According to r2SCAN+rVV10, orthorhombic Pca2_1 Hf₀.₅Zr₀.₅O₂:Y (6.25% of cation sites) with compensating vacancies on 1.56% and additional uncompensated vacancies on 3.12% of the O sites (zero stress, one Hf₁₅Zr₁₅Y₂O₆₁ SQS supercell, coherent switching, oxygen moving across the cation planes, Pbcm pathway) has a volume per cation at the transition state of 32.70 Å³ and a theoretical E_gap (at the transition state) of 1.0 eV. At the r2SCAN+rVV10 level, tetragonal (P42/nmc) ZrO₂:Gd,F with Gd at a cation-site fraction of 6.25% and F at an anion-site fraction of 3.12% (zero external stress, random alloy modelled by one Zr₃₀Gd₂O₆₂F₂ SQS) shows a volume per cation of 34.07 Å³. According to r2SCAN+rVV10, the antipolar Pbca polymorph of ZrO₂ with cerium on 12.5% of the metal sites (each cation plane normal to the polar phase's b axis filled before the adjacent one is started) (relaxed lattice, Zr₂₈Ce₄O₆₄ simulation cell) has a volume per cation of 34.60 Å³. At the r2SCAN+rVV10 level, ZrO₂:Gd (Pca2₁, 6.25% cation-site substitution, 1.56% of O sites vacant for charge balance) (epitaxially strained to the (001) plane of the polar phase at +2% biaxial strain, in its own lowest-energy orientation, single Zr₃₀Gd₂O₆₃ SQS) shows a volume per cation of 35.11 Å³ and a σ∥ (mean in-plane stress, tensile positive) of 5.6 GPa. At the r2SCAN+rVV10 level, polar orthorhombic (Pca21) ZrO₂ with Y on 12.5% of the cation sites and Mo on 6.25% of the cation sites (zero stress, one Zr₂₆Y₄Mo₂O₆₄ SQS supercell, coherent switching, oxygen moving across the cation planes, Pbcm pathway) shows a volume per cation at the transition state of 33.63 Å³ and a theoretical E_gap (at the transition state) of 1.5 eV. At the r2SCAN+rVV10 level, antipolar orthorhombic ZrO₂ (space group Pbca) in which gadolinium and cerium substitute for 12.5% and 6.25% of the cations, respectively, and 3.12% of the oxygen sites are left empty to compensate (zero external stress, random alloy modelled by one Zr₂₆Gd₄Ce₂O₆₂ SQS) (remark: the antipolar phase is strongly distorted) shows a volume per cation of 34.93 Å³. At the r2SCAN+rVV10 level, t-HfO₂:Mg (P42/nmc) with 3.12% Mg on the cation sublattice and 1.56% charge-compensating V_O on the O sublattice (epitaxially strained to the (001) plane of the polar phase at -2% biaxial strain, in its own lowest-energy orientation, single Hf₃₁MgO₆₃ SQS) shows a volume per cation of 32.63 Å³ and a σ∥ (mean in-plane stress, tensile positive) of -4.4 GPa. According to r2SCAN+rVV10, polar orthorhombic (Pca21) ZrO₂ with La on 6.25% of the cation sites and W on 3.12% of the cation sites (zero external stress, random alloy modelled by one Zr₂₉La₂WO₆₄ SQS) has a volume per cation of 34.61 Å³ and a mean anion polar displacement (fluorite reference) of 0.278 angstrom. According to r2SCAN+rVV10, HfO₂:Al (Pca2₁, 6.25% cation-site substitution, 1.56% of O sites vacant for charge balance) ((111) epitaxial film, biaxial strain of +2%, alloy modelled by one Hf₃₀Al₂O₆₃ SQS, spatially uniform switching where the spacer layers turn polar and the polar layers turn into spacers) (remark: another path to the same state is lower) has a volume per cation at the transition state of 34.76 Å³ and a theoretical E_gap (at the transition state) of 4.2 eV. According to r2SCAN+rVV10, polar orthorhombic (Pca21) ZrO2 with Ce on 6.25% of the cation sites (stress-free, one quasi-random Zr30Ce2O64 cell, uniform polarization reversal with oxygen crossing the cation planes, through Pbcm) has a volume per cation at the transition state of 33.50 Å³ and a theoretical E_gap (at the transition state) of 2.5 eV. At the r2SCAN+rVV10 level, wurtzite AlN with Ca on 4.17% of the cation sites and Zr on 4.17% of the cation sites (stress-free, one quasi-random Al44Ca2Zr2N48 cell) shows a volume per cation of 21.59 Å³, an axial ratio of 1.587 and a mean internal coordinate u of 0.3842. At the r2SCAN+rVV10 level, Ge-doped o-ZrO₂ (Pca2₁) at 12.5% cation substitution with clustered dopants (polarization flipped uniformly in a stress-free Zr₂₈Ge₄O₆₄ cell, Pbcm route with oxygen moving to the other side of the cation planes) shows a volume per cation at the transition state of 32.46 Å³ and a theoretical E_gap (at the transition state) of 4.0 eV.